Relaxed structures from a DFT study of acetylacetone (enol) adsorbed on bare rutile GeO2(110)

They can include metastable forms and reference structures, such as a clean host or a free molecule. Learned potentials proposed many of the starting structures, and made any amorphous part.

A slab (C5Ge48H8O98), relaxed in r2SCAN+rVV10 with the first 72 atoms held:
159
Lattice="10.6193 0 0 3.3333 10.0826 0 0 0 33" pbc="T T F"
O 6.471 0.84 5
O 8.796 2.521 5
O 11.121 4.201 5
O 2.828 5.881 5
O 5.153 7.562 5
O 7.479 9.242 5
Ge 5.308 0 6.067
Ge 7.633 1.681 6.067
Ge 9.959 3.361 6.067
Ge 12.284 5.041 6.067
Ge 3.99 6.722 6.067
Ge 6.316 8.402 6.067
O 8.778 0.096 6.162
O 4.163 1.584 6.163
O 11.103 1.776 6.162
O 6.489 3.264 6.163
O 2.809 3.457 6.162
O 8.814 4.944 6.163
O 5.135 5.137 6.162
O 11.139 6.625 6.163
O 7.46 6.818 6.162
O 2.846 8.305 6.163
O 9.786 8.498 6.162
O 5.171 9.986 6.163
Ge 10.618 0 6.459
Ge 2.324 1.68 6.459
Ge 4.649 3.361 6.459
Ge 6.975 5.041 6.459
Ge 9.3 6.722 6.459
Ge 11.626 8.402 6.459
O 6.47 0.84 7.44
O 8.796 2.52 7.44
O 11.121 4.2 7.44
O 2.827 5.881 7.44
O 5.153 7.561 7.44
O 7.478 9.242 7.44
O 10.617 0 8.256
O 2.323 1.68 8.256
O 4.649 3.361 8.256
O 6.974 5.041 8.256
O 9.299 6.722 8.256
O 11.625 8.402 8.256
Ge 6.47 0.84 9.282
Ge 8.795 2.52 9.282
Ge 11.121 4.2 9.282
Ge 2.827 5.881 9.282
Ge 5.152 7.561 9.282
Ge 7.478 9.242 9.282
O 8.347 0.692 9.391
O 4.593 0.988 9.39
O 10.672 2.372 9.391
O 6.918 2.668 9.39
O 2.378 4.053 9.391
O 9.244 4.349 9.39
O 4.704 5.733 9.391
O 11.569 6.029 9.39
O 7.029 7.413 9.391
O 3.276 7.71 9.39
O 9.355 9.094 9.391
O 5.601 9.39 9.39
Ge 1.161 0.84 9.512
Ge 3.486 2.52 9.512
Ge 5.811 4.201 9.512
Ge 8.137 5.881 9.512
Ge 10.462 7.562 9.512
Ge 12.788 9.242 9.512
O 10.617 -0.001 10.677
O 2.323 1.68 10.677
O 4.649 3.36 10.677
O 6.974 5.041 10.677
O 9.3 6.721 10.677
O 11.625 8.402 10.677
O 8.796 2.519 11.244
O 11.122 4.199 11.246
O 2.832 5.883 11.243
O 6.458 0.829 11.251
O 5.167 7.571 11.259
O 7.475 9.237 11.272
Ge 7.627 1.675 12.394
Ge 9.957 3.36 12.409
Ge 1.667 5.043 12.402
Ge 4.001 6.728 12.406
O 8.74 0.146 12.531
O 4.196 1.537 12.54
O 11.064 1.829 12.532
O 6.525 3.211 12.525
O 2.772 3.51 12.531
O 8.853 4.889 12.528
O 5.099 5.185 12.535
O 11.179 6.572 12.528
O 2.881 8.256 12.531
Ge 6.327 8.409 12.471
O 9.754 8.543 12.546
O 5.203 9.941 12.547
Ge 8.625 10.069 12.45
Ge 10.616 -0.001 12.632
Ge 2.324 1.68 12.634
Ge 4.65 3.36 12.632
Ge 6.975 5.038 12.637
Ge 9.301 6.72 12.642
O 7.428 6.862 12.552
Ge 11.626 8.4 12.636
O 6.483 0.852 13.656
O 8.795 2.52 13.663
O 11.121 4.201 13.665
O 2.82 5.88 13.656
O 5.134 7.552 13.677
O 7.486 9.249 13.732
O 10.601 0.009 14.478
O 2.314 1.699 14.478
O 4.652 3.362 14.479
O 6.987 5.009 14.48
O 9.323 6.696 14.483
O 11.639 8.392 14.484
Ge 6.482 0.841 15.439
Ge 2.823 5.872 15.443
Ge 8.802 2.521 15.453
Ge 11.12 4.198 15.455
Ge 5.143 7.551 15.487
Ge 7.489 9.242 15.637
O 4.661 0.966 15.731
O 4.653 5.762 15.726
O 6.985 7.432 15.672
O 9.364 9.156 15.712
O 5.609 9.336 15.681
O 8.321 0.745 15.759
Ge 1.17 0.822 15.82
O 10.642 2.419 15.768
Ge 3.497 2.518 15.811
O 6.966 2.616 15.774
O 2.339 4.095 15.758
Ge 5.814 4.205 15.846
O 9.287 4.292 15.772
Ge 8.133 5.886 15.826
O 11.608 5.97 15.776
O 3.297 7.643 15.757
Ge 12.787 9.239 15.826
Ge 10.46 7.572 15.851
O 2.351 1.651 16.907
O 4.643 3.361 16.921
O 6.972 5.053 16.92
O 9.282 6.739 16.917
O 11.64 8.399 16.931
O 3.34 10.069 16.916
O 7.427 9.109 17.636
H 6.374 7.804 17.748
O 5.419 7.562 17.913
H 4.672 1.612 18.273
H 2.894 7.991 18.47
C 6.939 9.869 18.559
C 4.934 8.474 18.761
C 4.436 0.9 19.07
C 5.693 9.556 19.138
C 3.597 8.154 19.291
H 5.383 0.477 19.42
H 1.954 0.144 19.88
H 3.947 1.435 19.88
H 3.655 7.225 19.866
H 3.221 8.957 19.917

A slab (C5Ge48H8O98), relaxed in r2SCAN+rVV10 with the first 72 atoms held:
159
Lattice="10.6193 0 0 3.3333 10.0826 0 0 0 33" pbc="T T F"
O 6.471 0.84 5
O 8.796 2.521 5
O 11.121 4.201 5
O 2.828 5.881 5
O 5.153 7.562 5
O 7.479 9.242 5
Ge 5.308 0 6.067
Ge 7.633 1.681 6.067
Ge 9.959 3.361 6.067
Ge 12.284 5.041 6.067
Ge 3.99 6.722 6.067
Ge 6.316 8.402 6.067
O 8.778 0.096 6.162
O 4.163 1.584 6.163
O 11.103 1.776 6.162
O 6.489 3.264 6.163
O 2.809 3.457 6.162
O 8.814 4.944 6.163
O 5.135 5.137 6.162
O 11.139 6.625 6.163
O 7.46 6.818 6.162
O 2.846 8.305 6.163
O 9.786 8.498 6.162
O 5.171 9.986 6.163
Ge 10.618 0 6.459
Ge 2.324 1.68 6.459
Ge 4.649 3.361 6.459
Ge 6.975 5.041 6.459
Ge 9.3 6.722 6.459
Ge 11.626 8.402 6.459
O 6.47 0.84 7.44
O 8.796 2.52 7.44
O 11.121 4.2 7.44
O 2.827 5.881 7.44
O 5.153 7.561 7.44
O 7.478 9.242 7.44
O 10.617 0 8.256
O 2.323 1.68 8.256
O 4.649 3.361 8.256
O 6.974 5.041 8.256
O 9.299 6.722 8.256
O 11.625 8.402 8.256
Ge 6.47 0.84 9.282
Ge 8.795 2.52 9.282
Ge 11.121 4.2 9.282
Ge 2.827 5.881 9.282
Ge 5.152 7.561 9.282
Ge 7.478 9.242 9.282
O 8.347 0.692 9.391
O 4.593 0.988 9.39
O 10.672 2.372 9.391
O 6.918 2.668 9.39
O 2.378 4.053 9.391
O 9.244 4.349 9.39
O 4.704 5.733 9.391
O 11.569 6.029 9.39
O 7.029 7.413 9.391
O 3.276 7.71 9.39
O 9.355 9.094 9.391
O 5.601 9.39 9.39
Ge 1.161 0.84 9.512
Ge 3.486 2.52 9.512
Ge 5.811 4.201 9.512
Ge 8.137 5.881 9.512
Ge 10.462 7.562 9.512
Ge 12.788 9.242 9.512
O 10.617 -0.001 10.677
O 2.323 1.68 10.677
O 4.649 3.36 10.677
O 6.974 5.041 10.677
O 9.3 6.721 10.677
O 11.625 8.402 10.677
O 8.786 2.514 11.249
O 11.121 4.199 11.249
O 2.823 5.88 11.246
O 5.178 7.566 11.249
O 6.457 0.816 11.268
O 7.496 9.243 11.278
Ge 7.613 1.666 12.425
Ge 9.956 3.351 12.404
Ge 1.667 5.035 12.415
Ge 3.999 6.726 12.389
O 8.753 0.142 12.539
O 11.064 1.827 12.533
O 6.519 3.217 12.517
O 2.768 3.51 12.535
O 8.856 4.893 12.528
O 5.094 5.189 12.524
O 11.173 6.565 12.537
O 2.89 8.253 12.503
Ge 6.341 8.421 12.457
O 5.203 9.943 12.537
Ge 8.632 10.077 12.517
O 4.19 1.542 12.555
Ge 2.322 1.677 12.643
Ge 4.649 3.359 12.635
Ge 6.971 5.032 12.608
Ge 9.301 6.712 12.621
O 7.436 6.853 12.561
Ge 11.638 8.401 12.603
O 9.761 8.525 12.577
Ge 3.337 10.08 12.634
O 5.124 7.554 13.649
O 6.5 0.872 13.694
O 8.807 2.542 13.663
O 11.117 4.204 13.673
O 2.818 5.885 13.67
O 7.454 9.22 13.738
O 11.723 8.356 14.443
O 2.287 1.705 14.491
O 4.631 3.394 14.479
O 6.971 4.989 14.45
O 9.324 6.648 14.525
O 3.353 10.071 14.486
Ge 5.134 7.543 15.431
Ge 8.805 2.529 15.453
Ge 11.122 4.201 15.463
Ge 2.818 5.874 15.462
O 9.419 9.106 15.456
Ge 6.49 0.822 15.577
O 4.636 0.953 15.566
O 8.367 0.753 15.709
O 6.988 2.631 15.735
Ge 8.05 5.849 15.737
O 6.95 7.366 15.651
Ge 10.507 7.623 15.667
Ge 7.519 9.207 15.712
O 10.635 2.441 15.787
Ge 3.516 2.465 15.811
O 2.326 4.114 15.791
Ge 5.797 4.155 15.843
O 9.286 4.34 15.81
O 4.652 5.765 15.764
O 11.569 5.995 15.794
O 3.298 7.645 15.787
O 5.607 9.283 15.764
Ge 12.823 9.279 15.834
Ge 1.194 0.805 15.855
O 0.01 0.007 16.943
O 2.377 1.627 16.926
O 4.648 3.313 16.923
O 6.97 5.017 16.901
O 9.199 6.915 16.94
O 11.601 8.425 16.872
O 6.311 0.732 17.56
C 7.953 9.06 17.673
C 8.767 7.744 18.097
C 5.375 0.169 18.17
H 10.629 8.366 18.208
H 7.012 9.027 18.224
H 6.952 6.64 18.521
O 9.904 8.064 18.813
C 7.899 6.89 18.991
H 8.43 5.968 19.225
H 4.022 1.266 19.264
C 4.972 0.752 19.467
H 5.701 1.477 19.818
H 7.724 7.444 19.913
H 8.108 10.059 20.207

A slab (C5Ge48H8O98), relaxed in r2SCAN+rVV10 with the first 72 atoms held:
159
Lattice="10.6193 0 0 3.3333 10.0826 0 0 0 33" pbc="T T F"
O 6.471 0.84 5
O 8.796 2.521 5
O 11.121 4.201 5
O 2.828 5.881 5
O 5.153 7.562 5
O 7.479 9.242 5
Ge 5.308 0 6.067
Ge 7.633 1.681 6.067
Ge 9.959 3.361 6.067
Ge 12.284 5.041 6.067
Ge 3.99 6.722 6.067
Ge 6.316 8.402 6.067
O 8.778 0.096 6.162
O 4.163 1.584 6.163
O 11.103 1.776 6.162
O 6.489 3.264 6.163
O 2.809 3.457 6.162
O 8.814 4.944 6.163
O 5.135 5.137 6.162
O 11.139 6.625 6.163
O 7.46 6.818 6.162
O 2.846 8.305 6.163
O 9.786 8.498 6.162
O 5.171 9.986 6.163
Ge 10.618 0 6.459
Ge 2.324 1.68 6.459
Ge 4.649 3.361 6.459
Ge 6.975 5.041 6.459
Ge 9.3 6.722 6.459
Ge 11.626 8.402 6.459
O 6.47 0.84 7.44
O 8.796 2.52 7.44
O 11.121 4.2 7.44
O 2.827 5.881 7.44
O 5.153 7.561 7.44
O 7.478 9.242 7.44
O 10.617 0 8.256
O 2.323 1.68 8.256
O 4.649 3.361 8.256
O 6.974 5.041 8.256
O 9.299 6.722 8.256
O 11.625 8.402 8.256
Ge 6.47 0.84 9.282
Ge 8.795 2.52 9.282
Ge 11.121 4.2 9.282
Ge 2.827 5.881 9.282
Ge 5.152 7.561 9.282
Ge 7.478 9.242 9.282
O 8.347 0.692 9.391
O 4.593 0.988 9.39
O 10.672 2.372 9.391
O 6.918 2.668 9.39
O 2.378 4.053 9.391
O 9.244 4.349 9.39
O 4.704 5.733 9.391
O 11.569 6.029 9.39
O 7.029 7.413 9.391
O 3.276 7.71 9.39
O 9.355 9.094 9.391
O 5.601 9.39 9.39
Ge 1.161 0.84 9.512
Ge 3.486 2.52 9.512
Ge 5.811 4.201 9.512
Ge 8.137 5.881 9.512
Ge 10.462 7.562 9.512
Ge 12.788 9.242 9.512
O 10.617 -0.001 10.677
O 2.323 1.68 10.677
O 4.649 3.36 10.677
O 6.974 5.041 10.677
O 9.3 6.721 10.677
O 11.625 8.402 10.677
O 6.493 0.843 11.247
O 2.811 5.871 11.248
O 5.153 7.559 11.243
O 7.477 9.242 11.244
O 8.816 2.526 11.278
O 11.111 4.18 11.279
Ge 5.317 0.005 12.392
Ge 7.657 1.699 12.444
Ge 12.259 5.021 12.45
Ge 3.984 6.71 12.391
Ge 6.318 8.397 12.409
O 4.207 1.53 12.51
O 6.521 3.219 12.533
Ge 9.959 3.362 12.519
O 2.782 3.501 12.541
O 5.097 5.187 12.53
O 11.169 6.577 12.527
O 7.42 6.872 12.532
O 2.887 8.255 12.528
O 9.746 8.549 12.526
O 5.207 9.925 12.53
O 8.754 0.137 12.557
Ge 2.332 1.679 12.611
O 11.075 1.805 12.573
Ge 4.652 3.358 12.634
O 8.842 4.904 12.552
Ge 6.974 5.039 12.635
Ge 9.3 6.718 12.638
Ge 11.623 8.395 12.603
Ge 3.335 10.075 12.625
O 6.453 0.831 13.649
O 8.772 2.514 13.728
O 11.135 4.217 13.733
O 2.84 5.903 13.652
O 5.151 7.562 13.662
O 7.473 9.245 13.666
O 2.393 1.642 14.447
O 11.62 8.368 14.448
O 4.668 3.349 14.483
O 6.95 5.06 14.481
O 9.284 6.744 14.484
O 3.363 10.019 14.517
Ge 6.47 0.819 15.432
Ge 2.834 5.882 15.436
Ge 5.159 7.559 15.449
Ge 7.474 9.242 15.457
O 8.306 0.672 15.649
O 10.676 2.363 15.567
Ge 8.806 2.505 15.645
Ge 1.211 0.898 15.712
O 6.923 2.573 15.734
O 2.403 4.109 15.669
Ge 11.139 4.179 15.672
O 9.274 4.301 15.664
O 11.645 6.012 15.713
Ge 12.727 9.199 15.729
O 4.63 0.924 15.781
Ge 5.823 4.181 15.821
O 4.666 5.798 15.766
Ge 8.158 5.84 15.824
O 6.988 7.474 15.782
Ge 10.459 7.531 15.828
O 3.32 7.686 15.779
O 9.316 9.128 15.753
O 5.613 9.347 15.779
Ge 3.505 2.548 15.852
O 10.599 0.024 16.944
O 2.308 1.692 16.887
O 4.668 3.369 16.936
O 6.985 5.012 16.911
O 9.313 6.688 16.921
O 11.626 8.403 16.901
H 10.14 0.674 17.507
O 8.945 2.33 17.544
O 11.209 4.127 17.555
H 6.453 2.842 18.463
C 8.549 3.133 18.495
C 10.532 4.66 18.508
H 11.469 6.556 18.572
C 9.271 4.228 18.938
C 7.283 2.739 19.171
C 11.24 5.736 19.259
H 7.339 1.684 19.45
H 12.193 5.338 19.618
H 8.835 4.785 19.755
H 7.07 3.346 20.047
H 10.66 6.118 20.095
